Simulation summary

Task: estimate the LAK result for La_Hf in a stack of (010)-oriented m-HfO₂ between (001)-oriented TiN electrodes with an O excess of 3.7 nm⁻² (8.4 Å from the electrode's outer plane at interface 1, in the monoclinic HfO2, at a site bonded to 7 O, 9.4×10¹³ per cm²) (remark: one site in one model; not checked against measurements).
Answer: formation energy at the electrode Fermi level, referenced to dhcp La and hcp Hf 1.87 eV